Calculated properties

Calculations on the reaction H2* → 2 H* on Al-terminated Al3Ti(110) precovered with 21.4 H per nm² (in-plane cell area 1.4 nm²) with harmonic transition-state theory on r2SCAN+rVV10//rev-vdW-DF2 (remark: the same calculation in rev-vdW-DF2 missed its lab check on clean surfaces' barriers; the surface itself rearranges; the barrier may be too high, as the path starts above the reactants' lowest state; the layer rearranges into a higher form than its reference, and a lower one may exist; DFT didn't follow the whole path) yield a log10 of the backward rate constant in s⁻¹ (300 °C, per site at unit coverages) of 3.0. With CCSD(T)//ωB97X-D3(BJ), we obtain for the gas-phase dissociative electron attachment e⁻ + AlMe3(NMe3) → AlMe2(NMe3) + CH3⁻ (remark: not checked against measurements) a thermochemical threshold energy at 0 K of 3.63 eV.